Simulation summary

[DFT-PBEsol] Ga2CuTa in P4/mmm, #123: ΘD (elastic) = 371.5 K
[SevenNet-0 (machine-learned potential)] BaAgPTe4 in I-4 (remark: doubtful: it relaxed to a cell whose proportions differ from the given one's by over 8%; without LO-TO splitting): highest phonon wavenumber at q = 0 (without LO–TO splitting) = 286 1/cm
[r2SCAN+rVV10] TiMn2ZnO6 in R3, #146: me* = 2.17 m_e
[DFT-r2SCAN] Hf2WSi3C6 in P3m1: cell parameter a = 3.260 Å, c-axis lattice parameter = 16.39 Å, ρ = 7.676 g/cm3, average distance from each atom to its closest neighbor = 1.945 Å
[DFT-r2SCAN] BAlN2 in Pca21, #29, (001) biaxial strain, ε = +1.5%: theoretical direct gap Eg,dir = 4.997 eV
[vdW-DF2] CdI2-type HfSe2, +3% axial strain in the [0001] direction: V/N = 29 Å³ per atom
[DFT-HSE06] AgNi4Se8 in F-43m, #216, +2.4% axial strain in the [111] direction: V/N = 20 Å³ per atom
[AM05] Ni6AlZr in P4/mmm, #123: theoretical VBM–CBM gap = 0.0 eV
[DFT-PBEsol] CrLiCs2H6 in P-3m1, #164, NM calculation: V/N = 16 Å³ per atom
[MACE-MPA-0 (machine-learned potential)] LiScO2 in P63/mmc, #194: formation energy = -3.0 eV per atom
[DFT-r2SCAN] Al2TiLa3O9 in P-3m1, #164, under an applied pressure of 6 GPa: theoretical VBM–CBM gap = 0.0 eV
[HLE17] monoclinic NbTe2, ε_biax = -1.5% in the (100) plane, all other strains zero: D(E) averaged from about 0.2 eV below to about 0.2 eV above EF = 0.458 states/eV per atom
[M06] Zn3Pb3Se4Te2 in P3m1, #156: theoretical VBM–CBM gap = 1.2 eV
[vdW-DF2] In4Co6AgAu in P3m1, #156: magnetic moment per atom = 0.6 μB per atom
[r2SCAN+rVV10] SnHfZrTe6 in P3m1, #156: elastic constant C33 = 29.47 GPa, elastic constant C44 = 9.08 GPa, Poisson's ratio (Hill) = 0.251
[DFT (LDA)] Cs2HI in P4/mbm, +1% biaxial strain in the (001) plane, other dimensions held: theoretical VBM–CBM gap = 2.0 eV